Compound	Symmetry	Functional	Result
GaV4SiC2	P-6m2, No. 187	r2SCAN	interband ε2 (0.5 eV) 70; interband ε2 (0.75 eV) 32; interband ε2 (1 eV) 24; interband ε2 (1.25 eV) 37; interband ε2 (1.5 eV) 24; interband ε2 (2 eV) 17
actinium rhenium hydride AcReH9	P63/mmc, No. 194	r2SCAN	interband ε2 (0.5 eV) 0.45; interband ε2 (0.75 eV) 2.3; interband ε2 (1 eV) 3.8; interband ε2 (1.25 eV) 4.1; interband ε2 (1.5 eV) 2.9; interband ε2 (2 eV) 3.2
ScIrPtIn intermetallic	I-4m2, No. 119	r2SCAN	interband ε2 (3 eV) 12; interband ε2 (5 eV) 12
Ba4PdPt3 intermetallic	Pmm2, No. 25	r2SCAN	interband ε2 (3 eV) 13; interband ε2 (5 eV) 5.2
AuZn2 intermetallic	Cmcm, No. 63	r2SCAN	interband ε2 (0.5 eV) 70; interband ε2 (0.75 eV) 50; interband ε2 (1 eV) 16; interband ε2 (1.25 eV) 11; interband ε2 (1.5 eV) 12; interband ε2 (2 eV) 18
Cu3Zn2Ga8	P2/m	r2SCAN	interband ε2 (3 eV) 11; interband ε2 (5 eV) 4.5
Ca3Zn2Al4 intermetallic	C2/m, No. 12	r2SCAN	interband ε2 (0.5 eV) 27; interband ε2 (0.75 eV) 14; interband ε2 (1 eV) 32; interband ε2 (1.25 eV) 42; interband ε2 (1.5 eV) 39; interband ε2 (2 eV) 21
EuCd intermetallic	Pm-3m, No. 221	r2SCAN	interband ε2 (0.5 eV) 53; interband ε2 (0.75 eV) 44; interband ε2 (1 eV) 30; interband ε2 (1.25 eV) 22; interband ε2 (1.5 eV) 12; interband ε2 (2 eV) 9.4
strontium platinum bismuth antimonide Sr2Pt4BiSb3	P-4m2, No. 115	r2SCAN	interband ε2 (3 eV) 9.0; interband ε2 (5 eV) 7.9
A15 IrV3	-	r2SCAN	interband ε2 (0.5 eV) 65; interband ε2 (0.75 eV) 88; interband ε2 (1 eV) 59; interband ε2 (1.25 eV) 48; interband ε2 (1.5 eV) 45; interband ε2 (2 eV) 40
SrAuAl4 intermetallic	Cmcm, No. 63	r2SCAN	interband ε2 (0.5 eV) 72; interband ε2 (0.75 eV) 47; interband ε2 (1 eV) 33; interband ε2 (1.25 eV) 29; interband ε2 (1.5 eV) 27; interband ε2 (2 eV) 27
Ba2CaPd2 intermetallic	Immm, No. 71	r2SCAN	interband ε2 (3 eV) 8.7; interband ε2 (5 eV) 2.7
ZrFeAl5 intermetallic	P4/mmm, No. 123	r2SCAN	interband ε2 (3 eV) 14; interband ε2 (5 eV) 14
ruthenium zinc silicide RuZn2Si	P63/mmc, No. 194	r2SCAN	interband ε2 (0.5 eV) 15; interband ε2 (0.75 eV) 12; interband ε2 (1 eV) 10; interband ε2 (1.25 eV) 13; interband ε2 (1.5 eV) 11; interband ε2 (2 eV) 15
ScPd3 intermetallic	P63/mmc, No. 194	r2SCAN	interband ε2 (3 eV) 21; interband ε2 (5 eV) 7.8
barium protactinium vanadium oxide Ba4Pa3VO12	Im-3m, No. 229	r2SCAN	interband ε2 (0.5 eV) 0.08; interband ε2 (0.75 eV) 0.28; interband ε2 (1 eV) 0.29; interband ε2 (1.25 eV) 0.04; interband ε2 (1.5 eV) 0.53; interband ε2 (2 eV) 2.2